crystal & system & method & remark & distance from the Ta solute to the nearest Ru atom [Å] & distance from the Ta solute to the nearest Al atom [Å] & net atomic charge of the Ta solute (Bader) [e] & Ta solute Voronoi volume [Å^3] \\
\hline
Ta substituting for Ru at the coincidence interface of RuAl(110) with Ti-terminated TiN(111) & most stable site, one solute atom per 1.64 nm², matched at 13:21 surface cells, rotated by 11.3°, TiN strained by 1.7% and -1.2% & r2SCAN & an idealized interface, with no sites tried inside the TiN & 2.58 & 2.69 & 0.73 & 14.6 \\